First-principles data

When C2H2 adsorbed on N/Ti-terminated TiN(100) is calculated with rev-vdW-DF2, the shortest C–N bond length between adsorbate and surface is 1.44 Å, the shortest C–Ti bond length between adsorbate and surface is 2.17 Å, the d_max(C-H) within the adsorbate is 1.12 Å and the length of the C–C bond in the adsorbed state is 1.36 Å.